Calculated properties

DFT-HSE06 gives a sheet of WSeTe (two layers, turned 180°, Te over Se) a calculated smallest direct gap of 1.409 eV.
DFT-HSE06 gives a two-dimensional (2D) nanosheet of ScSbSe2Te (bilayer, 180° twist, Te on top of Se) (remark: doubtful: the gap is so narrow that the bands may be crossed or inverted) a calculated smallest direct gap of 0.064 eV.
DFT-HSE06 predicts that a sheet of InS has a calculated smallest direct gap of 2.855 eV.
rev-vdW-DF2 gives a two-dimensional (2D) nanosheet of GeSc2Se2Te2 (bilayer, 180° twist, Se on top of Te) (remark: doubtful: the gap is so narrow that the bands may be crossed or inverted) a calculated smallest direct gap of 0.472 eV.
HSE06@PBE predicts that a two-dimensional (2D) nanosheet of tungsten sulfide (WS2) (bilayer, parallel stacking, S over S) has a calculated smallest direct gap of 2.453 eV.
r2SCAN+rVV10 predicts that a sheet of PbHgTe2 has a calculated smallest direct gap of 0.729 eV.
DFT-HSE06 gives a two-dimensional (2D) nanosheet of BiInSeTe2 a calculated smallest direct gap of 1.379 eV.
DFT (LDA) gives a two-dimensional (2D) nanosheet of tin sulfide (SnS2) a calculated smallest direct gap of 1.662 eV.
WC predicts that a two-dimensional (2D) nanosheet of lead selenide (PbSe) (bilayer, one layer rotated by 180°, Pb at the hollow site) has a calculated smallest direct gap of 0.619 eV.
PBE+D3(BJ) gives a sheet of Al2TeSe a calculated smallest direct gap of 1.916 eV.
LDA (VWN) gives a two-dimensional (2D) nanosheet of GeC a calculated smallest direct gap of 2.040 eV.
HSEsol gives a two-dimensional (2D) nanosheet of PtSeTe (parallel-stacked bilayer, Te on top of Se) a calculated smallest direct gap of 0.912 eV.
HSE06@PBE predicts that a two-dimensional (2D) nanosheet of molybdenum selenide (MoSe2) (bilayer, parallel stacking, Se above a hollow site) has a calculated smallest direct gap of 2.088 eV.
PBE+D3 predicts that a two-dimensional (2D) nanosheet of ordered In0.5Ga0.5S (bilayer, parallel stacking, S above a hollow site) has a calculated smallest direct gap of 1.426 eV.
PBE+D3(BJ) predicts that a two-dimensional (2D) nanosheet of WSTe (parallel-stacked bilayer, S on top of W) has a calculated smallest direct gap of 0.594 eV.
DFT-HSE06 predicts that a sheet of MoSSe (two layers, parallel, S over Mo) has a calculated smallest direct gap of 1.697 eV.
r2SCAN+rVV10 predicts that a two-dimensional (2D) nanosheet of ordered GaSe0.5S0.5 has a calculated smallest direct gap of 2.797 eV.
HSEsol predicts that a sheet of BiSbSe2Te (two layers, turned 180°, Se over Sb) has a calculated smallest direct gap of 0.944 eV.
rev-vdW-DF2 predicts that a sheet of MoTe2 (two layers, parallel, Te over a hollow) has a calculated smallest direct gap of 1.060 eV.
DFT-PBE gives a sheet of GaS a calculated smallest direct gap of 2.751 eV.
PBE+D3 gives a two-dimensional (2D) nanosheet of Sb2SeTe2 (0°-stacked bilayer with Se directly above non-interfacial Te) a calculated smallest direct gap of 0.435 eV.
PBE0+D3(BJ)-ATM predicts that a two-dimensional (2D) nanosheet of ordered In0.5Ga0.5Te (bilayer, 180° twist, Te on top of Te) has a calculated smallest direct gap of 2.522 eV.
DFT (LDA) gives a two-dimensional (2D) nanosheet of SbBiSeTe2 (bilayer, 180° twist, Te on top of Te) a calculated smallest direct gap of 0.708 eV.
DFT (LDA) predicts that a two-dimensional (2D) nanosheet of MoSeTe (bilayer, 180° twist, Se on top of Mo) has a calculated smallest direct gap of 0.885 eV.
PBE+D3(BJ) predicts that a two-dimensional (2D) nanosheet of tin zinc telluride (SnZnTe2) (bilayer, parallel stacking, Te above a hollow site) has a calculated smallest direct gap of 0.703 eV.
HSE06@PBE predicts that a two-dimensional (2D) nanosheet of cadmium iodide (CdI2) (bilayer, 180° twist, I above subsurface I) has a calculated smallest direct gap of 3.361 eV.
PBE+D3(BJ) gives a two-dimensional (2D) nanosheet of Bi2Te2Se (bilayer, parallel stacking, Te over Te) a calculated smallest direct gap of 0.849 eV.
r2SCAN+rVV10 predicts that a two-dimensional (2D) nanosheet of BiSbSe3 has a calculated smallest direct gap of 1.267 eV.
MS2 gives a two-dimensional (2D) nanosheet of molybdenum sulfide (MoS2) (bilayer, parallel stacking, S over S) a calculated smallest direct gap of 1.790 eV.
PBEsol+D3(BJ) predicts that a two-dimensional (2D) nanosheet of gallium selenide (GaSe) (bilayer, parallel stacking, Se above a hollow site) has a calculated smallest direct gap of 1.410 eV.
PBEsol+D3(BJ) predicts that a two-dimensional (2D) nanosheet of BeSiCS has a calculated smallest direct gap of 1.802 eV.
r2SCAN+rVV10 predicts that a sheet of Ge2SbBiSe5 has a calculated smallest direct gap of 0.860 eV.